Calculations on orthorhombic Cr3B4 [Immm] with DFT (r2SCAN) yield a d ln M/d ln V of 3.23 and a bulk modulus (K) of 214 GPa.

With DFT (r2SCAN), we obtain for A15 Ti3Pd a d ln M/d ln V of 1.81 and a bulk modulus (K) of 142 GPa.